Computed values

Within r2SCAN ΔSCF on r2SCAN+rVV10 geometries, a Cl atom (bonded to Si, and to Ru of the surface; one of 2 alike) of intact adsorbed Si2Cl6 on clean Ru(0001) (adsorbed at an areal density of 0.99/nm²) (remark: its lab check passed, but had no case like this; at best metastable, as a reacted form is lower) is found to have a Cl 2p3/2 BE (vs. EF, one-point calibration to experiment) of 200.38 eV.
the Σ19 (532)[-111] symmetric tilt grain boundary in bcc Nb was studied in PBEsol + Landauer transport (remark: the same calculation in r2SCAN missed its lab check; may depend on the cell's size), where its RA product equals 0.566 fΩ m², its average electron reflection coefficient equals 51.8 % and its specific Landauer conductance (per unit area) equals 0.9149 ×10¹⁵ S/m².
Within B2GP-PLYP-D3(BJ)//ωB97X-D3(BJ), gaseous GaFI2 (name: fluorodiiodogallium) (remark: not checked against measurements) is found to have an IP_ad of 9.80 eV and an adiabatic electron affinity of 1.97 eV.
Within r2SCAN+rVV10 with PBEsol's Born charges and ε∞, Sr-site-substituted SrTiO3 in the perovskite structure (1 Ba per 4 f.u.) ((110) film clamped to the lattice of SrRuO3, space group Pm, pseudocubic axes a ≤ b, single domain at 0 K and fixed strain) (remark: this method missed its lab check; functionals give different space groups; for one orientation of the dopants; seems to include a switch that may be irreversible; the cell is polar, so this may be a frozen ferroelectric's response; r2SCAN+rVV10 missed a lab check of how strain shifts anatase's soft mode; omits the quantum motion that keeps real SrTiO3 non-polar) is found to have an out-of-plane ΔP at 1 MV/cm (softer polarity) of 48.70 μC/cm² and an ESD (1 MV/cm, field normal to film, softer sense) of 3.26 J/cm³.
Within transition-state theory on optB88-vdW//r2SCAN+rVV10, the reaction O-H* + Ir(acac)3 → O-Ir(acac)2* + Hacac (Ir(acac)3 = tris(acetylacetonato)iridium) at a full inhibitor layer of (dimethylamino)trimethylsilane (bound by SiMe3(NMe2) + H* → SiC3H9* + C2H7N; 0.7 per nm²) on SiOCH, modeled as methylated amorphous SiO2 with 2.8 Si-CH3 and 1.4 OH per nm² (1.45 nm² periodic slab, gas held at 10 Pa) (remark: not checked against measurements; one patch of a glass that a learned potential made; the slab may have a lower form; with estimated vibrations) is found to have a base-10 logarithm of the reverse rate coefficient in s⁻¹ at 250 °C of 4.8, an activation energy from the local Arrhenius slope for gaseous product desorption at 250 °C of 1.77 eV and a log10(k_des/s⁻¹) of the gaseous product at 250 °C of 0.8.
An F atom (bonded to C) of intact adsorbed CF on (111)-oriented CoSi2 with a bare surface ending in the atomic planes Si, Co, Si (adsorbed at an areal density of 0.91/nm²) was studied in RPBE ΔSCF on r2SCAN+rVV10 geometries (remark: not checked against measurements; at best metastable, as a reacted form is lower; a bond of the surface opens), where its F 1s core-electron binding energy shift (ΔCEBE) relative to F bound to H in an isolated HF molecule once the adsorbate-free substrate's work function is added equals -4.38 eV.
The Si_Ge–N_Ge center in Ge (spin state with total moment 0 μB for defect charge +1 and 1 μB for defect charge 0) was studied in HSE06 (remark: such barriers missed their lab check, and real ones can be far lower), where its classical h⁺ capture barrier (CCD curve crossing, q_initial = 0) equals 0.09 eV and its Marcus barrier for hole capture in charge state 0 equals 0.02 eV.
amorphous Ta50Si20N30 with one Ta atom replaced by Ir (average over sites) was studied in r²SCAN (remark: not checked against measurements; a learned potential made the glass; sites were chosen for an easy hop of the host's atom), where its impurity–vacancy binding energy with a neighboring V_Ta (positive values mean attraction) equals 0.11 eV, its Em (hop into adjacent Ta vacancy) equals 1.09 eV and its activation energy offset from tantalum self-diffusion by vacancy hopping (migration energy difference minus vacancy binding energy) equals -0.79 eV.
the gas-phase dissociative electron attachment e⁻ + Te(OH)(OiPr) → Te(OH)⁻ + OiPr was studied in ωB97M-V//ωB97X-D3(BJ) (remark: not checked against measurements), where its thermodynamic energy threshold E_thr at 0 K equals 0.62 eV.
the reactant complex of the gas-phase reaction Ru(chd)(CO)2 + Si(NH2)4 → RuH(NHSi(NH2)3)(chd)(CO)2 (singlet; second reactant: a molecular model of an amino group; surface modeled: silicon nitride; chd: 1,3-cyclohexadiene) was studied in ωB97M-V//ωB97X-D3(BJ) (remark: not checked against measurements), where its H − H(separated reactants) at 298 K equals -107.6 kJ mol⁻¹.
Within PBE0-D3(BJ)//ωB97X-D3(BJ), the gas-phase dissociative electron attachment e⁻ + ZrCl3(OAc) → ZrCl3⁻ + OAc (remark: not checked against measurements; a ground state's spin is unsure) is found to have a thermodynamic energy threshold E_thr at 0 K of 3.82 eV.
A Br atom (bonded to Ti; one of 2 alike) of intact adsorbed TiBr4 on amorphous Al2O3 surface with OH at an areal density of 7.2 nm⁻² (adsorbed at an areal density of 0.90/nm²) was studied in r2SCAN ΔSCF on r2SCAN+rVV10 geometries (remark: not checked against measurements; one small patch, and a learned potential made the glass; the surface is metastable, as it has a lower form; partly dissociated, with a bond stretched by over 18%; a bond of the surface opens), where its ΔBE(Br 3d5/2) vs. Br bonded to Ti in TiBr4(g) equals -2.94 eV, its initial-state term of ΔEB(Br 3d5/2) relative to Br attached to Ti in TiBr4 gas equals -2.03 eV and its final-state component ΔE_final of the Br 3d5/2 shift from Br bonded to Ti in TiBr4 gas equals -0.91 eV.